Computed values

With RPBE, we obtain for the (10-10) surface of Ti2ZrC3 in #164 (slab thickness = 11.0 Å) a density of electronic states g(E) within roughly 0.2 eV on either side of the Fermi level of 0.493 states/eV per atom.